First-principles data

Compound, System, Functional, Remark, Ionization potential [eV]
Bi2Te3, freestanding sheet, PBEsol, -, 5.25
ordered Hf0.5Zr0.5Si0.5Ge0.5Te4, freestanding sheet, revPBE, doubtful, 4.65
HfS2, sheet, HSE06@PBE, -, 6.97
PbSe, freestanding sheet, RPBE, -, 4.57
BiSb5Se9, "freestanding sheet, uniaxially strained in-plane by +2.4%, normal to a shortest lattice vector", HSE06@PBE, -, 5.68
MoO2Br2, sheet, PBEsol, -, 6.96
InS, "freestanding sheet, ε_yy = +1.6%, other strain components zero, y in-plane and ⊥ shortest lattice vector", HSE06, -, 6.83
PbSb2Te4, freestanding sheet, HSE03, -, 5.25
ZrPtS2Se2, "sheet, +0.75% uniaxial strain in its plane, at right angles to a shortest lattice vector", PBE, doubtful, 5.36
GeTe, "sheet, +2% biaxial strain in its plane", HSE06@PBE, -, 4.68
SnSSe, "freestanding sheet, uniaxial Δa/a_0 = +2.4%, with a the shortest lattice vector", r²SCAN, doubtful, 6.71
AlBi2SbTe6, freestanding sheet, PBE, doubtful, 4.82
GeBiSbTe4, "freestanding sheet, uniaxially strained in-plane by +1%, normal to a shortest lattice vector", PBE, doubtful, 5.23
Hg6Si2O7, "freestanding sheet, uniaxial Δa/a_0 = +1.2%, with a the shortest lattice vector", PBE, -, 5.59
GaTlTe2, "freestanding sheet, uniaxially strained in-plane by -1.5%, normal to a shortest lattice vector", PBEsol, doubtful, 4.60
YAsSe2Te, sheet, PBEsol, doubtful, 6.63